- H$_2$O$_2$-mediated oxidation of the SiGeSn model compound Si(SiH$_3$)(SnH$_3$)(OH)–H at the Si–H bond in water, 3 further explicit waters, etchant at 1 mol/L, one-step oxidation: ωB97M-V/SMD//B3LYP-D4 (remark: this method missed its lab check; probably too high, as this functional overestimates saddles with a long O-O bond) Gibbs energy of the transition state relative to the separated reactants (Si-O forms, H-O forms, Si-H breaks, O-O breaks and 3 H transfers, 25 °C) 162.1 kJ/mol
- aqueous oxidation of the Ge-Ge bond of GeH2(GeH3)-GeH3 (a cluster model of germanium) by H2O2 with F⁻, 3 further explicit waters, etchant at 1 mol/L, its parts already together, one-step oxidation: ωB97M-V/SMD//B3LYP-D4 (remark: this method missed its lab check; probably too high, as this functional overestimates saddles with a long O-O bond) Gibbs energy of the transition state relative to the separated reactants (2 Ge-O bonds form, Ge-Ge breaks, O-O breaks and 2 H transfers, 25 °C) 171.9 kJ/mol
- acidic Hf–N hydrolysis of Hf(OH)$_3$-NHHf(OH)$_3$ (oxidized Hf nitride surface cluster) with H$_3$O⁺(aq), 3 further explicit waters, etchant at 1 mol/L, hydrolysis: LC-ωPBE-D3(BJ)/SMD//B3LYP-D4 (remark: this method missed its lab check; no saddle was found, so a constrained structure stands in for it; includes the metal's uptake of water; the metal may hold too few waters; forms with a further bridge, which can be much lower, were left out) Gibbs energy of the transition state relative to the separated reactants (Hf-N breaks, 25 °C) -119.4 kJ/mol
- oxidation in water of the germanium–hydrogen bond of GeH$_2$(GeH$_3$)-H, a cluster representing germanium, by H$_2$O$_2$, 3 further explicit waters, etchant at 1 mol/L, one-step oxidation: ωB97M-V/SMD//B3LYP-D4 (remark: this method missed its lab check; probably too high, as this functional overestimates saddles with a long O-O bond) Gibbs energy of the transition state relative to the separated reactants (Ge-O forms, H-O forms, Ge-H breaks, O-O breaks and 4 H transfers, 25 °C) 168.2 kJ/mol
- aqueous oxidation of the Ge-Ge bond of GeH(SiH3)2-GeH3 (a cluster model of SiGe) by peracetic acid, 3 further explicit waters, etchant at 1 mol/L, one-step oxidation: ωB97M-V/SMD//B3LYP-D4 (remark: this method missed its lab check; probably too high, as this functional overestimates saddles with a long O-O bond) Gibbs energy of the transition state relative to the separated reactants (2 Ge-O bonds form, Ge-Ge breaks and O-O breaks, 25 °C) 155.7 kJ/mol
- H$_2$O$_2$ oxidation of the Ge–Ge linkage of Ge(GeH$_3$)$_2$(OH)-GeH$_3$ (a molecular model of germanium) in water, 3 further explicit waters, etchant at 1 mol/L, one-step oxidation: ωB97M-V/C-PCM//B3LYP-D4 (remark: this method missed its lab check; probably too high, as this functional overestimates saddles with a long O-O bond) Gibbs energy of the transition state relative to the separated reactants (2 Ge-O bonds form, Ge-Ge breaks, O-O breaks and 2 H transfers, 25 °C) 157.2 kJ/mol
- NH$_3$-promoted aqueous-phase hydrolysis of the Ta-O linkage in the TaO(OH)$_2$-OTaO(OH)$_2$ cluster representing Ta$_2$O$_5$, 3 further explicit waters, etchant at 1 mol/L, hydrolysis: r²SCAN-D4/SMD//B3LYP-D4 (remark: this method missed its lab check; in ωB97M-V/SMD it lies below a neighboring minimum, so is no barrier from that side; includes the metal's uptake of water; the metal may hold too few waters; forms with a further bridge, which can be much lower, were left out) Gibbs energy of the transition state relative to the separated reactants (Ta-O breaks, 25 °C) -35.3 kJ/mol
- the aqueous oxidation of the Si-H bond of SiH(SiH3)2-H (a cluster model of silicon) by H2O2 with H3O⁺, 3 further explicit waters, etchant at 1 mol/L, its parts already together, one-step oxidation: ωB97M-V/SMD//B3LYP-D4 (remark: this method missed its lab check; probably too high, as this functional overestimates saddles with a long O-O bond) Gibbs energy of the transition state relative to the separated reactants (Si-O forms, H-O forms, Si-H breaks, O-O breaks and 2 H transfers, 25 °C) 144.6 kJ/mol
- Ge–H bond rupture by F⁻(aq) in the Ge model cluster GeH(GeH$_3$)$_2$–H, no further explicit waters, etchant at 1 mol/L, direct path with no adduct: LC-ωPBE-D3(BJ)/SMD//B3LYP-D4 (remark: this method missed its lab check; no saddle was found, so a constrained structure stands in for it; in ωB97M-V/SMD it lies below a neighboring minimum, so is no barrier from that side; with so few waters the separated reactants lie too high, so the etchant seems too reactive) Gibbs energy of the transition state relative to the separated reactants (Ge-F forms and Ge-H breaks, 25 °C) 121.9 kJ/mol
- aqueous Si-F hydrolysis on post-halogen-etch Si (Si(SiH$_3$)$_3$-F cluster) with H$_3$O⁺ as the acid, 1 further explicit water, etchant at 1 mol/L, direct path with no adduct: LC-ωPBE-D3(BJ)/SMD//B3LYP-D4 (remark: this method missed its lab check; no saddle was found, so a constrained structure stands in for it; with so few waters the separated reactants lie too high, so the etchant seems too reactive) Gibbs energy of the transition state relative to the separated reactants (Si-O forms, Si-F breaks and H transfer, 25 °C) 103.6 kJ/mol
- the aqueous oxidation of the Si-H bond of Si(SiH3)3-H (a cluster model of silicon) by H2SO5, 3 further explicit waters, etchant at 1 mol/L, its parts already together, one-step oxidation: ωB97M-V/C-PCM//B3LYP-D4 (remark: this method missed its lab check; probably too high, as this functional overestimates saddles with a long O-O bond) Gibbs energy of the transition state relative to the separated reactants (Si-O forms, H-O forms, Si-H breaks, O-O breaks and H transfer, 25 °C) 148.9 kJ/mol
- Ge–H oxidation in Ge(GeH$_3$)$_2$(SiH$_3$)–H (SiGe model cluster) by HO$_2$⁻(aq), 3 further explicit waters, etchant at 1 mol/L, one-step oxidation: ωB97M-V/C-PCM//B3LYP-D4 (remark: this method missed its lab check; probably too high, as this functional overestimates saddles with a long O-O bond) Gibbs energy of the transition state relative to the separated reactants (Ge-O forms, H-O forms, Ge-H breaks and O-O breaks, 25 °C) 134.0 kJ/mol
- hydrolysis of the Si-Si bond in Si(SiH$_3$)$_2$(OH)-SiH$_3$ (a cluster model of silicon) in aqueous solution, no further explicit waters, etchant at 1 mol/L, direct path with no adduct: DLPNO-CCSD(T)/CBS//B3LYP-D4 plus ωB97M-V/SMD solvation (remark: this method missed its lab check) Gibbs energy of the transition state relative to the separated reactants (Si-O forms, Si-Si breaks and H transfer, 25 °C) 161.0 kJ/mol, Gibbs energy of the product complex relative to the separated reactants (25 °C) -64.6 kJ/mol
- Sn–O bond-breaking reaction between OH⁻ and Sn(OH)$_3$-OSi(OH)$_3$ (tin silicate in the cluster approximation) under aqueous conditions, 3 further explicit waters, etchant at 1 mol/L, hydrolysis: r²SCAN-D4/SMD//B3LYP-D4 (remark: this method missed its lab check; no saddle was found, so a constrained structure stands in for it; includes the metal's uptake of water; the metal may hold too few waters; forms with a further bridge, which can be much lower, were left out) Gibbs energy of the transition state relative to the separated reactants (Sn-O breaks, 25 °C) -74.6 kJ/mol
- Si-Br bond cleavage in SiH(SiH$_3$)$_2$-Br (cluster model of halogen-etched Si) by aqueous OH⁻, 3 further explicit waters, etchant at 1 mol/L, direct path with no adduct: ωB97M-V/C-PCM//B3LYP-D4 (remark: this method missed its lab check; no saddle was found, so a constrained structure stands in for it) Gibbs energy of the transition state relative to the separated reactants (Si-O forms, Si-Br breaks and H transfer, 25 °C) 37.5 kJ/mol
- OH⁻ attack on SiH$_3$-Cl in water leading to Si–Cl cleavage, 3 further explicit waters, etchant at 1 mol/L, direct path with no adduct: LC-ωPBE-D3(BJ)/SMD//B3LYP-D4 (remark: this method missed its lab check; no saddle was found, so a constrained structure stands in for it; in ωB97M-V/SMD it lies below a neighboring minimum, so is no barrier from that side) Gibbs energy of the transition state relative to the separated reactants (Si-O forms, Si-Cl breaks and H transfer, 25 °C) 31.6 kJ/mol